Computed values

Nb3WO8 (Pm-3m), [111] axis strained uniaxially by +0.8% / HSE06 hybrid DFT (remark: without LO-TO splitting) / top zone-centre optical mode: 636 cm-1
BeHgGeS4 (I-4) / HISS (remark: without LO-TO splitting) / top zone-centre optical mode: 553 cm-1
ScZnAlO4 (R3m) / DFT (PBEsol) (remark: without LO-TO splitting) / top zone-centre optical mode: 693 cm-1
RhCu3 (Pmm2) / DFT (PBEsol) (remark: without LO-TO splitting) / top zone-centre optical mode: 273 cm-1
Nb5WSn2 (P-4m2) / PET-OMAD-S (machine-learned potential) (remark: without LO-TO splitting) / top zone-centre optical mode: 229 cm-1
TaNb2Rh3 (P4/mmm) / SevenNet-l3i5 (machine-learned potential) (remark: without LO-TO splitting) / top zone-centre optical mode: 173 cm-1
B4AlSb3As2 (Imm2), [001] axis strained uniaxially by +2.25% / DFT (PBEsol) (remark: without LO-TO splitting) / top zone-centre optical mode: 615 cm-1
NaBrF2 (P6_3/mmc), lattice parameters set to NaClF2 values / DFT (PBEsol) (remark: without LO-TO splitting) / top zone-centre optical mode: 548 cm-1
La2TiNbGe2 (P-4m2), under biaxial strain of -1% in the (001) plane / HISS (remark: without LO-TO splitting) / top zone-centre optical mode: 286 cm-1
Cd4Zn2SeS3Te2 (C2), under biaxial strain of -3% in the (001) plane / HSE06 hybrid DFT (remark: without LO-TO splitting) / top zone-centre optical mode: 293 cm-1
Y2PdAg (Amm2) / r2SCAN meta-GGA (remark: without LO-TO splitting) / top zone-centre optical mode: 172 cm-1
WTa2S5Te (P3m1) / rVV10 (remark: without LO-TO splitting) / top zone-centre optical mode: 394 cm-1
ZrTaW2Si2 (Fmm2) / MACE-MPA-0 (machine-learned potential) (remark: without LO-TO splitting) / top zone-centre optical mode: 288 cm-1
LiRu2B2 (P4/mbm) / MACE-MPA-0 (machine-learned potential) (remark: without LO-TO splitting) / top zone-centre optical mode: 690 cm-1
CaAs2S4 (R-3m) / rev-vdW-DF2 (remark: without LO-TO splitting) / top zone-centre optical mode: 314 cm-1
Ta3Ir5 (Amm2) / r2SCAN meta-GGA (remark: without LO-TO splitting) / top zone-centre optical mode: 212 cm-1